DFT results

* HfZrO4 [Pc], W on Hf's site next to interstitial H, net spin 1 μB at charge 0 and 2 μB at charge -1, in a metastable form at charge -1: r2SCAN + one-dimensional multiphonon theory with HSE06 coupling (remark: the carrier changes its orbital on the way; from an extrapolated curve; such values missed their lab check badly, and real capture can be far faster) direct multiphonon-emission cross section for conduction-band electron capture at room temperature, q = 0 4.1e-15 cm²
* wurtzite gallium mononitride [P6_3mc, #186], Si at the Ga position paired with a Ga vacancy, total magnetic moment 2 μB for q = 0 and 1 μB for q = -1: DD-r2SCAN + one-dimensional multiphonon theory with HSE06 coupling (remark: the spin is unsure; from an extrapolated curve; such values missed their lab check badly, and real capture can be far faster) direct multiphonon-emission cross section for conduction-band electron capture at room temperature, q = 0 4.6e-24 cm²
* monoclinic hafnium(IV) oxide, Ti at the Hf position paired with an O vacancy, O site surrounded by 3 Hf atoms averaging 2.08 Å away, m_tot(q = 0) = 2 μB, m_tot(q = -1) = 1 μB, q = -1 not in its ground-state configuration: r2SCAN + one-dimensional multiphonon theory with HSE06 coupling (remark: the spin is unsure; such values missed their lab check badly, and real capture can be far faster) direct multiphonon-emission cross section for conduction-band electron capture at room temperature, q = 0 4.1e-16 cm²
* hexagonal La2O3 [P-3m1], C on La's site, net spin 2 μB at charge +3 and 1 μB at charge +2: DD-r2SCAN + one-dimensional multiphonon theory with HSE06 coupling (remark: the same atoms are lower as another defect; the host also self-traps holes; such values missed their lab check badly, and real capture can be far faster) direct MPE hole capture cross section at room temperature (initial charge +2) 3e-18 cm²
* tetragonal strontium titanium trioxide [I4/mcm, #140], Mn at the Ti position, total magnetic moment 3 μB for q = 0 and 4 μB for q = -1: HISS + one-dimensional multiphonon theory with HSE06 coupling (remark: the carrier changes its orbital on the way; depends on the cell's size; may include a distortion of the host itself; from an extrapolated curve; such values missed their lab check badly, and real capture can be far faster) direct multiphonon-emission cross section for conduction-band electron capture at room temperature, q = 0 4.1e-16 cm²
* zinc-blende GaP [F-43m], Li on Ga's site, net spin 1 μB at charge -1 and 0 μB at charge -2: HISS + one-dimensional multiphonon theory with HSE06 coupling (remark: from an extrapolated curve; other routes probably dominate; such values missed their lab check badly, and real capture can be far faster) direct MPE hole capture cross section at room temperature (initial charge -2) 3.7e-14 cm²
* zinc-blende Si0.5Ge0.5, P at the Si position paired with a Ge vacancy, ordered compound, not a random alloy, M_tot(q = 0) = 1 μB, M_tot(q = -1) = 0 μB: r2SCAN + one-dimensional multiphonon theory with HSE06 coupling (remark: the same atoms are lower as another defect; the carrier changes its orbital on the way; from an extrapolated curve; such values missed their lab check badly, and real capture can be far faster) direct multiphonon-emission cross section for conduction-band electron capture at room temperature, q = 0 1.7e-24 cm²
* rutile (titanium(IV) oxide), Ir at the Ti position, total magnetic moment 3 μB for q = +2 and 2 μB for q = +1: HISS + one-dimensional multiphonon theory with HSE06 coupling (remark: depends on the cell's size; other routes probably dominate; such values missed their lab check badly, and real capture can be far faster) direct multiphonon-emission cross section for conduction-band electron capture at room temperature, q = +2 1.3e-23 cm²
* rutile tin(IV) oxide, Cu at the Sn position, total magnetic moment 3 μB for q = 0 and 2 μB for q = -1: DD-r2SCAN + one-dimensional multiphonon theory with HSE06 coupling (remark: the spin is unsure; the carrier changes its orbital on the way; other routes probably dominate; such values missed their lab check badly, and real capture can be far faster) direct multiphonon-emission cross section for conduction-band electron capture at room temperature, q = 0 9.5e-24 cm²
* rhombohedral lanthanum aluminium oxide [R-3c, #167], Al vacancy, total magnetic moment 1 μB for q = 0 and 0 μB for q = -1: DD-r2SCAN + one-dimensional multiphonon theory with HSE06 coupling (remark: the same atoms are lower as another defect; one charge is never the lowest (negative U); the carrier changes its orbital on the way; from an extrapolated curve; near or past the s-wave limit, so it only shows fast capture; such values missed their lab check badly, and real capture can be far faster) direct MPE hole capture cross section at room temperature (initial charge -1) 6.8e-14 cm²
* InGaZnO4 (indium gallium zinc oxide) [P2/m, #10], Si at the Ga position paired with a F interstitial defect, ordered-cation model, N↑ − N↓ equivalent to 2 μB at q = +2 and 1 μB at q = +1: HSE06 + one-dimensional multiphonon theory (remark: the same atoms are lower as another defect; the pair isn't bound at some charges; from an extrapolated curve; other routes probably dominate; such values missed their lab check badly, and real capture can be far faster) direct multiphonon-emission cross section for conduction-band electron capture at room temperature, q = +2 2.1e-20 cm², direct multiphonon-emission cross section for conduction-band electron capture at 150 K, q = +2 6.9e-22 cm², direct multiphonon-emission cross section for conduction-band electron capture at 450 K, q = +2 2.6e-19 cm², direct multiphonon electron capture coefficient at room temperature for the defect in charge state +2 4.9e-13 cm³/s, activation energy of the electron capture cross-section near 300 K, charge state +2 0.16 eV
* ceria (ceric oxide), O vacancy, total magnetic moment 0 μB for q = +2 and 1 μB for q = +1: HISS + one-dimensional multiphonon theory with HSE06 coupling (remark: from an extrapolated curve; near or past the s-wave limit, so it only shows fast capture; such values missed their lab check badly, and real capture can be far faster) direct multiphonon-emission cross section for conduction-band electron capture at room temperature, q = +2 1.1e-13 cm²
* w-aluminium nitride, Ti at the Al position paired with a H interstitial defect, net magnetization 0 μB (q = +2), 1 μB (q = +1), metastable geometry for q = +2: r2SCAN + one-dimensional multiphonon theory with HSE06 coupling (remark: one charge is never the lowest (negative U); the pair isn't bound at some charges; from an extrapolated curve; other routes probably dominate; depends on where the coupling is taken; such values missed their lab check badly, and real capture can be far faster) direct multiphonon-emission cross section for conduction-band electron capture at room temperature, q = +2 1.2e-20 cm²
* α-aluminum(III) oxide [R-3c, #167], C at the Al position paired with an O vacancy, total magnetic moment 1 μB for q = 0 and 2 μB for q = -1: HISS + one-dimensional multiphonon theory with HSE06 coupling (remark: it has rearranged away from the named sites; one charge is never the lowest (negative U); the same atoms are lower as another defect; the carrier changes its orbital on the way; one vibration describes it poorly; from an extrapolated curve; such values missed their lab check badly, and real capture can be far faster) direct multiphonon-emission cross section for conduction-band electron capture at room temperature, q = 0 3e-14 cm²
* wurtzite ZnO [P63mc], N on O's site next to a vacancy of Zn, net spin 1 μB at charge 0 and 2 μB at charge -1, in a metastable form at charge 0: DD-r2SCAN + one-dimensional multiphonon theory with HSE06 coupling (remark: one charge is never the lowest (negative U); may be a broken-symmetry spin state; the carrier's state changes on the way, so the curve is extrapolated; the carrier changes its orbital on the way; from an extrapolated curve; such values missed their lab check badly, and real capture can be far faster) direct multiphonon-emission cross section for conduction-band electron capture at room temperature, q = 0 6.3e-20 cm²
* diamond cubic elemental silicon [Fd-3m, #227], substitutional S dopant paired with a substitutional S dopant, total magnetic moment 1 μB for q = +1 and 0 μB for q = 0: r2SCAN + one-dimensional multiphonon theory with HSE06 coupling (remark: depends on the cell's size; from an extrapolated curve; other routes probably dominate; such values missed their lab check badly, and real capture can be far faster) direct multiphonon-emission cross section for conduction-band electron capture at room temperature, q = +1 5.5e-15 cm²